DFT results

We ran r²SCAN+rVV10 on an isolated slab with 5 metal-atom layers built from bulk P42/nmc HfO2 in the (101) orientation (indexed on a 3.6 × 3.6 × 5.2 Å cell, at +3% biaxial strain, bare, held to its symmetry) (remark: not checked against measurements; keeps its phase only while its symmetry is held) and found that its average surface M–O_3c bond length is 2.27 Å, its ⟨q_Bader⟩ of surface O_3c is -1.34 e, its average surface M–O_4c bond length is 2.23 Å and its ⟨q_Bader⟩ of surface O_4c is -1.32 e.